Simulation summary

GGA-PBEsol predicts that ordered InSb0.6As0.4 in C2, No. 5 has a frequency of the lowest Γ-point optical mode (negative values denote imaginary frequencies) of 48.43 1/cm.
r²SCAN gives CoPtNi2Si4 in Amm2, No. 38 (Amm2 order with 60% unlike pairs) a formation energy from the elements of -0.27 eV per atom.